Calculated properties

amorphous oxide of In and Ga in the atomic ratio 2:1, In atom (bonded to 5 O at 2.12 to 2.21 Å), pristine structure from quench run 6 by HSE06 on r2SCAN geometries (remark: such values missed their lab check, which had only other elements; a learned potential made the glass) → ¹¹⁵In quadrupolar coupling constant C_Q 390 MHz
amorphous oxide of In and Zn in the atomic ratio 1:2, In atom (bonded to 3 O and 2 H; to 5 O without the defect; 1.82 Å from the defect) at an O vacancy with two H 4.3 Å away (charge 0; as two H on metals; the missing O was bonded to 4 In; the metals nearest to the vacant site are In at 2.2 Å, In at 2.7 Å, In at 2.7 Å, In at 2.9 Å and Zn at 3.0 Å) by HSE06 on r2SCAN geometries (remark: such values missed their lab check, which had only other elements; a learned potential made the glass; includes a lasting rearrangement of the glass) → ¹¹⁵In quadrupolar coupling constant C_Q -221 MHz
amorphous In-Ga-Zn oxide (In:Ga:Zn = 2:1:1), In atom (with a share of the trapped electrons; neighbours O at 2.15 and 2.55 Å; H at 2.34 Å; nearest metal Zn at 2.95 Å; 2.34 Å from the defect) at an O vacancy with one H 3.7 Å away (charge -1; as H on metal; the missing O was bonded to 1 In, 1 Ga and 1 Zn; the metals nearest to the vacant site are In at 2.2 Å, In at 2.6 Å, Ga at 3.3 Å, Zn at 3.6 Å and Ga at 3.8 Å) by DFT-r2SCAN (remark: such values missed their lab check, which had only other elements; a learned potential made the glass; it may ionize in a larger cell; metals trap two of the electrons, and in HSE06 such forms are almost never as stable as charge +1; includes a lasting rearrangement of the glass) → ¹¹⁵In quadrupolar coupling constant C_Q -376 MHz, asymmetry ηQ of the quadrupole coupling tensor 0.08
InGaZnO4 (amorphous), In atom (bonded to 4 O; to 5 O without the defect; 2.57 Å from the defect) at an O vacancy (charge +2; the missing O was bonded to 1 In, 1 Ga and 2 Zn; nearest metals Zn at 2.2 Å, Zn at 2.4 Å, Ga at 2.5 Å, In at 2.6 Å and Ga at 3.5 Å) by LAK on r2SCAN geometries (remark: such values missed their lab check, which had only other elements; a learned potential made the glass) → ¹¹⁵In quadrupolar coupling constant C_Q -353 MHz
amorphous oxide of In and Ga in the atomic ratio 3:1, In atom (bonded to 6 O; 2.10 Å from the defect) at an O vacancy (charge +2; the missing O was bonded to 3 In and 1 Ga; nearest metals In at 2.1 Å, Ga at 2.4 Å, In at 2.5 Å, In at 2.7 Å and Ga at 3.3 Å) by HSE06 on r2SCAN geometries (remark: such values missed their lab check, which had only other elements; a learned potential made the glass) → ¹¹⁵In quadrupolar coupling constant C_Q 82 MHz
amorphous oxide of In and Ga in the atomic ratio 1:1, In atom (bonded to 6 O; 3.83 Å from the defect) at an O vacancy holding one H (charge +1; as H on metal; the missing O was bonded to 1 In and 2 Ga; nearest metals Ga at 1.6 Å, In at 2.2 Å, Ga at 2.8 Å, In at 3.4 Å and Ga at 3.6 Å) by LAK on r2SCAN geometries (remark: such values missed their lab check, which had only other elements; a learned potential made the glass; includes a lasting rearrangement of the glass) → ¹¹⁵In quadrupolar coupling constant C_Q 345 MHz
amorphous 3:2:1 indium-gallium-zinc oxide, In atom (bonded to 6 O at 2.08 to 2.47 Å), pristine structure from quench run 7 by DFT-r2SCAN (remark: such values missed their lab check, which had only other elements; a learned potential made the glass) → ¹¹⁵In quadrupolar coupling constant C_Q 229 MHz, asymmetry ηQ of the quadrupole coupling tensor 0.51
amorphous oxide of In and Zn in the atomic ratio 5:1, In atom (bonded to 5 O; 3.87 Å from the defect) at an O vacancy holding one H (charge +1; as H on metal; the missing O was bonded to 3 In; nearest metals In at 1.9 Å, In at 2.0 Å, In at 2.1 Å, In at 3.6 Å and In at 3.7 Å) by LAK on r2SCAN geometries (remark: such values missed their lab check, which had only other elements; a learned potential made the glass; the sign means little, as η is near 1) → ¹¹⁵In quadrupolar coupling constant C_Q 123 MHz